- F_O in a-InGaZnO4, O site originally coordinated by two Ga at 1.84 and 1.88 Å and one Zn at 2.03 Å: HSE (remark: a learned potential made the glass; not checked against measurements; one site in one model; one of its charges may have a lower form; includes a lasting rearrangement of the glass; in a larger cell the conduction band may take its electrons) (+/−) transition level below the conduction band -1.23 eV
- monoclinic HfO2, lithium–indium complex (Li_i–In_Hf), charge +1, spin 1/2, about C1 symmetry, nucleus: O with 2 Hf at 2.06 to 2.13 Å, 1 Li at 2.13 Å and 1 In at 2.15 Å, 4.95 Å from the atom with the most spin: r²SCAN on HSE06 geometries (remark: in a test radical the isotropic part was over 25% off the all-electron value) ¹⁷O Fermi contact term -5.41 MHz, axial component of the ¹⁷O hyperfine tensor, (A∥ − A_iso)/2 -4.68 MHz
- α-cristobalite SiO2(101) surface with 4.9 single silanol groups per nm², band of the symmetric C-H stretch of CH3 bonded to Si (3 modes per cell) at the reacting site before the step O-SiMe3* + ZrCp(NMe2)3 → O-Zr(C5H5)(NMe2)2* + SiMe3(NMe2) (earlier: SiMe3(NMe2) binds at O-H and loses NMe2 as HNMe2), A_cell = 1.6 nm²: r²SCAN+rVV10 (remark: not checked against measurements) infrared intensity per cell for polarization perpendicular to the surface 2.2 km/mol
- C (Fd-3m, cubic), W_C at the 30° Shockley partial, Burgers vector 1/6⟨112⟩, line along ⟨110⟩, glide plane (111), core structure: glide set, with its core atoms paired along the line, one defect per 10.1 Å of line: r²SCAN nearest-neighbour distance of W in the bulk, charge state 0 1.86 Å, Löwdin partial charge of W in the bulk for the 0 charge state 0.85 e, Hirshfeld-projected atomic moment of tungsten in the bulk for defect charge 0 1.30 μB, ΔV_rel (bulk, q = 0) 15.5 Å^3